Task: estimate the r²SCAN result for Ag4AlCaZn2 in R-3m, #166.
Answer: reflectance at 450 nm 64 %, reflectance at 550 nm 65 %, reflectance at 633 nm 75 % and reflectance at 650 nm 77 %